[rev-vdW-DF2] H in place of one Nb atom in the top plane of the Nb(110) surface, H sits at the side of the vacancy, whose formation is included (remark: metastable, as the impurity lies lower away from the site): signed vertical distance of H above the clean slab's top atoms = -0.01 angstrom, distance of H from the ideal lattice position = 1.50 angstrom, nearest-neighbor H–Nb distance = 1.98 angstrom, Bader charge of the hydrogen atom = -0.55 e, largest host-lattice atomic displacement u_max = 0.19 angstrom
[rev-vdW-DF2] one hydrogen atom incorporated on the iridium sublattice of IrSi at 0.8 Å below the silicon-terminated (011) face, b < a < c, H at a side of the vacated site, vacancy formation included (remark: metastable, as the impurity lies lower away from the site): signed vertical distance of H above the clean slab's top atoms = 0.39 angstrom, distance of H from the ideal lattice position = 1.91 angstrom, nearest-neighbor H–Ir distance = 1.63 angstrom, Bader charge of the hydrogen atom = -0.09 e, largest host-lattice atomic displacement u_max = 0.26 angstrom
[rev-vdW-DF2] H-doped W(100) (one substitutional H in the topmost layer), H off-centre in the vacancy, vacancy formation energy included (remark: metastable, as the impurity lies lower away from the site): signed vertical distance of H above the clean slab's top atoms = -0.14 angstrom, distance of H from the ideal lattice position = 1.19 angstrom, nearest-neighbor H–W distance = 1.90 angstrom, Bader charge of the hydrogen atom = -0.39 e, largest host-lattice atomic displacement u_max = 0.31 angstrom